Simulation summary

formula; symmetry; case; functional; remark; result
gaseous AlCl(AsH3); -; name: (arsine)chloroaluminium; binary-encounter-Bethe (BEB) theory on G0W0 levels//ωB97X-D3(BJ); not checked against measurements; E(σ_max) for electron-impact ionization 56 eV
Co diffusion along the coincidence interface of Cu(111) with Al-terminated wurtzite AlN(0001); -; matched at 13:9 surface cells, rotated by 13.9°, AlN strained by -2.2% and -2.2%; DFT-PBEsol; "the same calculation in r2SCAN missed its lab check; an idealized interface"; "Q ∥ [-101] (incl. any defect formation) 2.06 eV; Q ∥ [1-21] (incl. any defect formation) 2.06 eV; activation energy in the easiest direction minus the bulk value -0.30 eV; segregation-corrected activation energy difference, Q_gb + E_seg − Q_bulk (easiest direction) -0.38 eV"
cleavage of the Si–H bond in the silicon cluster model SiH(SiH3)F–H by HF in aqueous solution; -; 3 further explicit waters, etchant at 1 mol/L, associative path; ωB97M-V/SMD//B3LYP-D4; "this method missed its lab check; in ωB97M-V/SMD it lies below a neighboring minimum, so is no barrier from that side"; Gibbs free energy difference ΔG at 25 °C of transition state 1 (Si-F formation accompanied by H transfer) with respect to the sum of the isolated reactants 27.2 kJ mol⁻¹
monoclinic ZrO2; P21/c; Sr_Zr–N_O complex, in its lowest form at each charge; DFT-r2SCAN; not checked against measurements; "triple donor level (+2/+3) above E_v 0.60 eV; ∂(ε(+3/+2) − E_VBM)/∂P 18 meV/GPa; pressure coefficient of E_C − ε(+3/+2) -17 meV/GPa"